First-principles data

LAK predicts that D1a WNi4 (geometry optimized at the r²SCAN level) has a product ρλ of resistivity and mean free path (constant mean free path, along a) of 15.7 ×10⁻¹⁶ Ω m², a product ρλ of resistivity and mean free path (constant mean free path, along c) of 8.71 ×10⁻¹⁶ Ω m² and a product ρλ of resistivity and mean free path (constant mean free path, from the conductivity's mean over directions) of 12.4 ×10⁻¹⁶ Ω m². DFT (PBEsol) predicts that Hf4Al3 (P6/mmm) (geometry optimized at the r²SCAN level) has a product ρλ of resistivity and mean free path (constant mean free path, along a) of 29.0 ×10⁻¹⁶ Ω m², a product ρλ of resistivity and mean free path (constant mean free path, along c) of 12.6 ×10⁻¹⁶ Ω m² and a product ρλ of resistivity and mean free path (constant mean free path, from the conductivity's mean over directions) of 20.3 ×10⁻¹⁶ Ω m². r2SCAN meta-GGA gives Pt5TlP (P4/mmm) (r2SCAN structure) a product ρλ of resistivity and mean free path (constant mean free path, along a) of 30.4 ×10⁻¹⁶ Ω m², a product ρλ of resistivity and mean free path (constant mean free path, along c) of 20.9 ×10⁻¹⁶ Ω m² and a product ρλ of resistivity and mean free path (constant mean free path, from the conductivity's mean over directions) of 26.4 ×10⁻¹⁶ Ω m². DFT (PBEsol) predicts that Cu2ZrIn (Fm-3m) (geometry optimized at the r²SCAN level) has a product ρλ of resistivity and mean free path (constant mean free path) of 13.0 ×10⁻¹⁶ Ω m². r²SCAN + SOC gives Zr3O (P6_322) (geometry optimized at the r²SCAN level) a product ρλ of resistivity and mean free path (constant mean free path, along a) of 37.4 ×10⁻¹⁶ Ω m², a product ρλ of resistivity and mean free path (constant mean free path, along c) of 11.3 ×10⁻¹⁶ Ω m² and a product ρλ of resistivity and mean free path (constant mean free path, from the conductivity's mean over directions) of 21.2 ×10⁻¹⁶ Ω m². LAK gives MoSn2 (P6_222) (geometry optimized at the r²SCAN level) a product ρλ of resistivity and mean free path (constant mean free path, along a) of 22.9 ×10⁻¹⁶ Ω m², a product ρλ of resistivity and mean free path (constant mean free path, along c) of 76.5 ×10⁻¹⁶ Ω m² and a product ρλ of resistivity and mean free path (constant mean free path, from the conductivity's mean over directions) of 29.8 ×10⁻¹⁶ Ω m². DFT (PBEsol) gives ScAg2 (I4/mmm) (r2SCAN structure) a product ρλ of resistivity and mean free path (constant mean free path, along a) of 15.8 ×10⁻¹⁶ Ω m², a product ρλ of resistivity and mean free path (constant mean free path, along c) of 16.6 ×10⁻¹⁶ Ω m² and a product ρλ of resistivity and mean free path (constant mean free path, from the conductivity's mean over directions) of 16.1 ×10⁻¹⁶ Ω m². r²SCAN + SOC gives K4Au7Ge2 (R-3m) (geometry optimized at the r²SCAN level) a product ρλ of resistivity and mean free path (constant mean free path, along a) of 58.6 ×10⁻¹⁶ Ω m², a product ρλ of resistivity and mean free path (constant mean free path, along c) of 30.6 ×10⁻¹⁶ Ω m² and a product ρλ of resistivity and mean free path (constant mean free path, from the conductivity's mean over directions) of 44.9 ×10⁻¹⁶ Ω m².